Computed values

[PBEsol ΔSCF on r2SCAN+rVV10 geometries] pristine rutile TiO₂(110), surface Ti atom (bonded to 5 O, and to Cl of the adsorbate; 0.9 Å below the adsorbate-free surface's top heavy atom) beside reacted MoO2Cl2 (split into ClMoO2 (on O and Ti) and Cl (on Ti)), coverage 0.87 per nm² (remark: its lab check passed, but had no case like this; other products may be lower; less sure, as electrons probably drifted into a level that the hole pulls down; less sure for a transition metal in a compound): Ti 2p3/2 core-level shift with respect to the substrate line = 0.16 eV
[r2SCAN ΔSCF on r2SCAN+rVV10 geometries] bare TiN(100), surface Ti atom (bonded to 5 N, and to O of the adsorbate; 0.1 Å above the adsorbate-free surface's top heavy atom) beside reacted SOCl2 (split into OS (on Ti) and 2 × Cl (on Ti)), coverage 0.86 per nm² (remark: its lab check passed, but had no case like this; other products may be lower): Ti 2p3/2 core-level shift with respect to the substrate line = 0.65 eV, initial-state contribution to the Ti 2p3/2 core-level shift relative to the substrate peak = 0.48 eV, relaxation contribution to the Ti 2p3/2 chemical shift with respect to the substrate peak = 0.17 eV